Computed values

the aqueous cleavage of the Ge-Ge bond of GeH2(GeH3)-GeH3 (a cluster model of germanium) by water (helped by NH3), 3 further explicit waters, etchant at 1 mol/L, direct path with no adduct by ωB97M-V/SMD//B3LYP-D4 (remark: this method missed its lab check; the change with temperature is unreliable; ωB97M-V's barriers for Ge and SiGe are far above those from measured etch rates) => Gibbs free energy barrier at 80 °C (largest rise from the reactants or any preceding minimum) 155.4 kJ/mol, base-10 logarithm of the per-bond Eyring rate in s⁻¹ at 80 °C and an etchant concentration of 1 mol L⁻¹ -10.1
Ge–O bond cleavage in Ge(OH)3-OSiH3 (a cluster model of SiGe oxide) by H2SO4 in aqueous solution, associative mechanism, 3 additional explicit waters, preformed etchant complex at 1 mol/L by ωB97M-V/SMD//B3LYP-D4 (remark: this method missed its lab check; the change with temperature is unreliable) => Gibbs free energy barrier at 80 °C (largest rise from the reactants or any preceding minimum) 51.9 kJ/mol, log10 of the Eyring rate constant per bond (s⁻¹) at 80 °C and 1 M preassociated etchant 5.2, Gibbs free energy barrier at 160 °C (largest rise from the reactants or any preceding minimum) 68.0 kJ/mol, log10 of the Eyring rate constant per bond (s⁻¹) at 160 °C and 1 M preassociated etchant 4.8
the aqueous cleavage of the Si-O bond of Si(OH)F2-OSiH3 (a cluster model of SiO2) by water, 3 further explicit waters, in pure water, associative path by ωB97M-V/SMD//B3LYP-D4 (remark: this method missed its lab check; the change with temperature is unreliable) => Gibbs free energy barrier at 80 °C (largest rise from the reactants or any preceding minimum) 50.2 kJ/mol, decadic logarithm of the Eyring–Polanyi rate per bond in s⁻¹ at 80 °C in neat water 5.4, Gibbs free energy barrier at 160 °C (largest rise from the reactants or any preceding minimum) 63.5 kJ/mol, decadic logarithm of the Eyring–Polanyi rate per bond in s⁻¹ at 160 °C in neat water 5.3
aqueous cleavage of the Ti-N bond of Ti(OOH)(OH)2-NHTi(OH)3 (a cluster model of titanium nitride in peroxide) by H2O2 (keeping its O-O bond), 3 additional explicit waters, etchant concentration 1 mol/L, via initial coordination of the entering group to the metal by ωB97M-V/SMD//B3LYP-D4 (remark: this method missed its lab check; the change with temperature is unreliable; the metal has fewer neighbors than in many solids, so may react far more easily than its film; the metal may hold too few waters; ωB97M-V's barriers on metals are below measured ones; forms with a further bridge, which can be much lower, were left out) => Gibbs free energy barrier at 80 °C (largest rise from the reactants or any preceding minimum) 64.7 kJ/mol, base-10 logarithm of the per-bond Eyring rate in s⁻¹ at 80 °C and an etchant concentration of 1 mol L⁻¹ 3.3
aqueous reaction of water with the In2O3 model cluster In(OH)2(H2O)-OIn(OH)2(H2O) that breaks the In–O bond, hydrolysis in pure H₂O, 3 explicit waters in addition to the reactants by ωB97M-V/SMD//B3LYP-D4 (remark: this method missed its lab check; the change with temperature is unreliable; the metal has fewer neighbors than in many solids, so may react far more easily than its film; the metal may hold too few waters; ωB97M-V's barriers on metals are below measured ones; forms with a further bridge, which can be much lower, were left out) => Gibbs free energy barrier at 80 °C (largest rise from the reactants or any preceding minimum) 42.6 kJ/mol, decadic logarithm of the Eyring–Polanyi rate per bond in s⁻¹ at 80 °C in neat water 6.6, Gibbs free energy barrier at 160 °C (largest rise from the reactants or any preceding minimum) 44.2 kJ/mol, decadic logarithm of the Eyring–Polanyi rate per bond in s⁻¹ at 160 °C in neat water 7.6
oxidation by the HO2⁻ anion in water of the Ge-Si bond in a Ge(OSiH3)(SiH3)2-SiH3 cluster representing SiGe with a native oxide layer, reactants plus 3 explicit H2O, etchant conc. 1 M, multistep oxidative route by ωB97M-V/SMD//B3LYP-D4 (remark: this method missed its lab check; the change with temperature is unreliable; ωB97M-V's barriers for Ge and SiGe are far above those from measured etch rates) => Gibbs free energy barrier at 80 °C (largest rise from the reactants or any preceding minimum) 31.1 kJ/mol, base-10 logarithm of the per-bond Eyring rate in s⁻¹ at 80 °C and an etchant concentration of 1 mol L⁻¹ 8.3
the aqueous oxidation of the Si-Si bond of Si(OH)3-SiH3 (a cluster model of silicon) by ClO⁻, 3 further explicit waters, etchant at 1 mol/L, one-step oxidation by ωB97M-V/SMD//B3LYP-D4 (remark: this method missed its lab check; the change with temperature is unreliable) => Gibbs free energy barrier at 80 °C (largest rise from the reactants or any preceding minimum) 45.6 kJ/mol, base-10 logarithm of the per-bond Eyring rate in s⁻¹ at 80 °C and an etchant concentration of 1 mol L⁻¹ 6.1
the aqueous cleavage of the Si-Si bond of Si(SiH3)F2-SiH3 (a cluster model of silicon) by acid hydrolysis with H3O⁺, 3 further explicit waters, etchant at 1 mol/L, direct path with no adduct by ωB97M-V/SMD//B3LYP-D4 (remark: this method missed its lab check; the change with temperature is unreliable; probably too high, as the hydronium must stay beside the bond) => Gibbs free energy barrier at 80 °C (largest rise from the reactants or any preceding minimum) 160.7 kJ/mol, base-10 logarithm of the per-bond Eyring rate in s⁻¹ at 80 °C and an etchant concentration of 1 mol L⁻¹ -10.9, Gibbs free energy barrier at 160 °C (largest rise from the reactants or any preceding minimum) 175.8 kJ/mol, base-10 logarithm of the per-bond Eyring rate in s⁻¹ at 160 °C and an etchant concentration of 1 mol L⁻¹ -8.2
the aqueous cleavage of the Sn-O bond of Sn(OH)3-OSn(OH)3 (a cluster model of SnO2) by water (helped by NH3), 3 further explicit waters, etchant at 1 mol/L, hydrolysis by ωB97M-V/SMD//B3LYP-D4 (remark: this method missed its lab check; the change with temperature is unreliable; the metal has fewer neighbors than in many solids, so may react far more easily than its film; the metal may hold too few waters; ωB97M-V's barriers on metals are below measured ones; forms with a further bridge, which can be much lower, were left out) => Gibbs free energy barrier at 80 °C (largest rise from the reactants or any preceding minimum) 41.9 kJ/mol, base-10 logarithm of the per-bond Eyring rate in s⁻¹ at 80 °C and an etchant concentration of 1 mol L⁻¹ 6.7
aqueous cleavage of the Hf-N bond of Hf(NH2)3-NHHf(NH2)3 (a cluster model of a nitrogen-rich nitride of Hf) by F⁻, 3 additional explicit waters, etchant concentration 1 mol/L, via initial coordination of the entering group to the metal by ωB97M-V/SMD//B3LYP-D4 (remark: this method missed its lab check; the change with temperature is unreliable; the metal has fewer neighbors than in many solids, so may react far more easily than its film; the metal may hold too few waters; ωB97M-V's barriers on metals are below measured ones; forms with a further bridge, which can be much lower, were left out) => Gibbs free energy barrier at 80 °C (largest rise from the reactants or any preceding minimum) 34.7 kJ/mol, base-10 logarithm of the per-bond Eyring rate in s⁻¹ at 80 °C and an etchant concentration of 1 mol L⁻¹ 7.7
the aqueous cleavage of the Si-N bond of Si(NH2)3-NHSi(OH)3 (a cluster model of silicon nitride) by OH⁻, 3 further explicit waters, etchant at 1 mol/L, associative path by ωB97M-V/SMD//B3LYP-D4 (remark: this method missed its lab check; the change with temperature is unreliable; ωB97M-V's Si-N barriers are far below those from measured etch rates) => Gibbs free energy barrier at 80 °C (largest rise from the reactants or any preceding minimum) 61.2 kJ/mol, base-10 logarithm of the per-bond Eyring rate in s⁻¹ at 80 °C and an etchant concentration of 1 mol L⁻¹ 3.8
NH2O⁻-induced Si–O bond scission in Si(CH3)3–OSiH3 (low-k OSG cluster model) in aqueous solution, 3 additional explicit water molecules, 1 M etchant, associative mechanism by ωB97M-V/SMD//B3LYP-D4 (remark: this method missed its lab check; the change with temperature is unreliable) => Gibbs free energy barrier at 80 °C (largest rise from the reactants or any preceding minimum) 64.1 kJ/mol, base-10 logarithm of the per-bond Eyring rate in s⁻¹ at 80 °C and an etchant concentration of 1 mol L⁻¹ 3.4
the aqueous cleavage of the Si-O bond of Si(OSiH3)(OH)2-OSiH3 (a cluster model of SiO2) by NH3, 3 further explicit waters, etchant at 1 mol/L, associative path by ωB97M-V/SMD//B3LYP-D4 (remark: this method missed its lab check; the change with temperature is unreliable) => Gibbs free energy barrier at 80 °C (largest rise from the reactants or any preceding minimum) 136.5 kJ/mol, base-10 logarithm of the per-bond Eyring rate in s⁻¹ at 80 °C and an etchant concentration of 1 mol L⁻¹ -7.3
aqueous-phase Si–O bond-breaking reaction between HF and Si(OH)3-OH, 3 additional explicit water molecules, 1 M etchant, associative mechanism by ωB97M-V/SMD//B3LYP-D4 (remark: this method missed its lab check; the change with temperature is unreliable) => Gibbs free energy barrier at 80 °C (largest rise from the reactants or any preceding minimum) 74.7 kJ/mol, base-10 logarithm of the per-bond Eyring rate in s⁻¹ at 80 °C and an etchant concentration of 1 mol L⁻¹ 1.8
HCl-mediated Al–O bond scission in the Al2O3 model cluster AlF2(H2O)-OAl(OH)2(H2O) in water, 1 M pre-complexed etchant, +3 explicit H2O, new metal-ligand bond forms first by ωB97M-V/SMD//B3LYP-D4 (remark: this method missed its lab check; the change with temperature is unreliable; the metal has fewer neighbors than in many solids, so may react far more easily than its film; the metal may hold too few waters; ωB97M-V's barriers on metals are below measured ones; forms with a further bridge, which can be much lower, were left out) => Gibbs free energy barrier at 80 °C (largest rise from the reactants or any preceding minimum) 45.4 kJ/mol, log10 of the Eyring rate constant per bond (s⁻¹) at 80 °C and 1 M preassociated etchant 6.1
aqueous reaction of water with the SiGe model cluster Si(GeH3)F2-GeH3 that breaks the Si–Ge bond, model with 3 extra explicit waters, reacting associatively in pure water by ωB97M-V/SMD//B3LYP-D4 (remark: this method missed its lab check; the change with temperature is unreliable; ωB97M-V's barriers for Ge and SiGe are far above those from measured etch rates) => Gibbs free energy barrier at 80 °C (largest rise from the reactants or any preceding minimum) 71.0 kJ/mol, decadic logarithm of the Eyring–Polanyi rate per bond in s⁻¹ at 80 °C in neat water 2.4, Gibbs free energy barrier at 160 °C (largest rise from the reactants or any preceding minimum) 84.1 kJ/mol, decadic logarithm of the Eyring–Polanyi rate per bond in s⁻¹ at 160 °C in neat water 2.8